MnV4Se8(1 0 0) (F-43m), terminated by 2 Se over 2 Se and 2 V by r2SCAN meta-GGA -> outward displacement of the outermost Se atoms relative to the slab centre 0.16 Å
Ca2Nb2O7 (P21), neutral Nb vacancy, site 2a at 0.41 0.44 0.17, Nb-rich by r2SCAN meta-GGA -> defect formation enthalpy ΔHf 13.53 eV
ZnBe3Te4(1 1 0) (P-43m), terminated by ZnBeTe2 over Be2Te2, from the bulk band edges by r2SCAN meta-GGA -> EA 3.10 eV
clinopyroxene CaZnGe2O6(1 1 -1) (C2/c), terminated by Ge over O by r2SCAN meta-GGA -> surface energy 1.01 J m⁻²